DFT results

formula & symmetry & theory & formation energy [eV per atom] \\
\hline
rubidium tellurite & P3̄m1, #164 & HSE & -1.45 \\
SnHgBr₂F₄ & I4̄m2, #119 & r2SCAN+rVV10 & -1.82 \\